Simulation summary

## SiO2(101) (α-cristobalite, 4.9 single silanols/nm²), reaction O-H* + Ta(NtBu)(NMe2)3 → O-Ta(NtBu)(NMe2)2* + HNMe2 (first ligand exchange), 1.63 nm² cell
RPBE//r²SCAN+rVV10 results
remark: not checked against measurements
ΔE_ads of the pre-reaction complex (negative when bound): 0.23 eV
final-state energy with the by-product desorbed, referenced to the isolated reactants: -0.61 eV
ΔE from infinitely separated reactants to infinitely separated products for the best of the sites tested: -0.57 eV
pre-desorption reaction energy E_rxn (vs. separated reactants): -0.35 eV
energy change on desorption of the product molecule (adsorbed → gas): -0.26 eV